{"formula": "sodium metasilicate", "sg": "Cmc21", "case": "biaxial ε_∥ = +2.4%, (010) plane", "xc": "GLLB-SC", "calculated energy gap [eV]": 7.9}
{"formula": "Cd1 Te2 Zn1", "sg": "P3m1", "case": "-1.5% axial strain in the [11-20] direction", "xc": "GGA-PBEsol", "avg. transverse strain ε_T [%]": 0.451}
{"formula": "wurtzite mercury sulfide", "case": "-3.6% [11-20] uniaxial strain, lateral dimensions fixed", "xc": "GGA-PBE", "min. optical phonon freq. at Γ (imag. as negative) [1/cm]": 21.63}
{"formula": "As4 C2 Nb3 Ta3", "sg": "P-3m1", "xc": "GGA-PBEsol", "volume [Å³/atom]": 15}